DFT results

Task: estimate the r2SCAN meta-GGA result for Mg2SiO4 (Cmc21) (600 K).
Answer: κL 5.4 W/(m K), lattice contribution to thermal conductivity in the isotopically pure limit 5.4 W/(m K), κL at 100 nm grain size 4.8 W/(m K), lattice contribution to the thermal diffusivity 1.3 mm²/s, ρc_v 4.27 MJ/(m³ K) and mode-heat-capacity-weighted average anharmonic linewidth as a percentage of frequency 5.3

Task: estimate the r2SCAN meta-GGA result for B8 AlP (600 K) (remark: metallic, and in good metals electrons carry most of the heat; by r2SCAN, their part is 21 W/(m K) at 300 K; the lattice part leaves out scattering by electrons, so may be too high).
Answer: lattice thermal conductivity along the a axis 3.5 W/(m K), lattice thermal conductivity along the b axis 3.5 W/(m K) and lattice thermal conductivity along the c axis 4.8 W/(m K)

Q: What does r2SCAN meta-GGA give for Li6Sr3Nb2O11 (Pmma) (at 300 K)?
A: The lattice thermal conductivity along the a axis is 2.5 W/(m K), the lattice thermal conductivity along the b axis is 2.4 W/(m K) and the lattice thermal conductivity along the c axis is 2.1 W/(m K).

Q: What does r²SCAN+rVV10 give for Ag2InGaTe4 (I-4) (300 K)?
A: The κL is 1.5 W/(m K), the lattice contribution to thermal conductivity in the isotopically pure limit is 1.5 W/(m K), the κL at 100 nm grain size is 0.88 W/(m K), the lattice contribution to the thermal diffusivity is 1.2 mm²/s, the ρc_v is 1.27 MJ/(m³ K) and the mode-heat-capacity-weighted average anharmonic linewidth as a percentage of frequency is 4.3.

Q: What does r2SCAN meta-GGA give for BeP2 (C2/c) (at 600 K)?
A: The κL is 34 W/(m K), the lattice contribution to thermal conductivity in the isotopically pure limit is 34 W/(m K), the κL at 100 nm grain size is 15 W/(m K), the lattice contribution to the thermal diffusivity is 14 mm²/s, the ρc_v is 2.40 MJ/(m³ K) and the mode-heat-capacity-weighted average anharmonic linewidth as a percentage of frequency is 0.63.

Q: What does r²SCAN+rVV10 give for ZnGaAlTeSe3 (P1) (300 K)?
A: The κL is 7.8 W/(m K), the lattice contribution to thermal conductivity in the isotopically pure limit is 8.0 W/(m K), the κL at 100 nm grain size is 3.9 W/(m K), the lattice contribution to the thermal diffusivity is 5.1 mm²/s, the ρc_v is 1.52 MJ/(m³ K) and the mode-heat-capacity-weighted average anharmonic linewidth as a percentage of frequency is 0.74.

Q: What does r²SCAN+rVV10 give for CuScTe2 (R3m) (300 K)?
A: The κL is 4.8 W/(m K), the lattice contribution to thermal conductivity in the isotopically pure limit is 4.8 W/(m K), the κL at 100 nm grain size is 2.9 W/(m K), the lattice contribution to the thermal diffusivity is 3.1 mm²/s, the ρc_v is 1.53 MJ/(m³ K) and the mode-heat-capacity-weighted average anharmonic linewidth as a percentage of frequency is 2.0.

Task: estimate the r2SCAN meta-GGA result for Sr6TaO8 (Fm-3m) (300 K) (remark: metallic, and in good metals electrons carry most of the heat; the lattice part leaves out scattering by electrons, so may be too high).
Answer: κL 2.4 W/(m K), lattice contribution to thermal conductivity in the isotopically pure limit 2.4 W/(m K), κL at 100 nm grain size 1.7 W/(m K), lattice contribution to the thermal diffusivity 1.2 mm²/s, ρc_v 2.05 MJ/(m³ K) and mode-heat-capacity-weighted average anharmonic linewidth as a percentage of frequency 4.7

Q: What does r2SCAN meta-GGA give for AlB2-type VB2 (600 K) (remark: metallic, and in good metals electrons carry most of the heat; by r2SCAN, their part is 91 W/(m K) at 300 K; the lattice part leaves out scattering by electrons, so may be too high)?
A: The lattice thermal conductivity along the a axis is 44 W/(m K), the lattice thermal conductivity along the b axis is 44 W/(m K) and the lattice thermal conductivity along the c axis is 33 W/(m K).

Task: estimate the r2SCAN meta-GGA result for double perovskite La2ZnTiO6 (300 K).
Answer: lattice thermal conductivity along the a axis 3.5 W/(m K), lattice thermal conductivity along the b axis 2.7 W/(m K) and lattice thermal conductivity along the c axis 3.5 W/(m K)

Q: What does r²SCAN+rVV10 give for BaAg2ZrS4 (I222) (at 300 K)?
A: The lattice thermal conductivity along the a axis is 0.72 W/(m K), the lattice thermal conductivity along the b axis is 0.63 W/(m K) and the lattice thermal conductivity along the c axis is 0.64 W/(m K).

Task: estimate the r2SCAN meta-GGA result for Ba2Mn2As2O (C2/m) (at 600 K).
Answer: lattice thermal conductivity along the a axis 1.9 W/(m K), lattice thermal conductivity along the b axis 1.7 W/(m K) and lattice thermal conductivity along the c axis 1.4 W/(m K)